Calculated properties

According to r²SCAN ΔSCF on HSE06 geometries, a Ge atom (bonded to 1 F at 1.73 Å, 2 O at 1.75 Å and 1 Ge at 2.43 Å; bonded to the added F; 0.9 Å into the amorphous GeO2 from the interface) at a Ge dangling bond (backed by two O and one Ge) with added F (charge 0; 1.7 Å into the amorphous GeO2 from the interface) in a stack of model structure 2 for the GeO2-on-Ge(001) system (remark: atoms' shifts narrowly missed their lab check; one small model of the interface) has a Ge 2p binding energy shift with respect to the same atom without the defect of 0.39 eV.

According to HSE06 ΔSCF on r²SCAN geometries, the Sb–As complex (SbGe–AsGe) in diamond-cubic Ge (at the measured lattice, charge 0, atom: Ge with 1 As at 2.43 Å and 3 Ge at 2.45 to 2.46 Å, 2.4 Å from the defect) (remark: such values missed their lab check; one k-point can split like atoms by about 0.3 eV) has a Ge 2p BE shift vs. pristine crystal of 0.04 eV.

According to PBEsol ΔSCF on HSE06 geometries, a Ge atom (bonded to 1 Si at 2.43 Å and 2 Ge at 2.46 to 2.61 Å; 2.0 Å from the defect's centre; 4.9 Å into the Si0.5Ge0.5 from the interface) at a Si vacancy (charge -1; spin moment 1 μB; 3.5 Å into the Si0.5Ge0.5 from the interface) in a stack of commensurately grown Si0.5Ge0.5 on the (001) surface of silicon (remark: atoms' shifts narrowly missed their lab check; one small model of the interface; the mean of any spin-split line; includes a move of the unpaired electrons, which photoemission may not show) has a Ge 2p binding energy shift with respect to the same atom without the defect of -0.39 eV.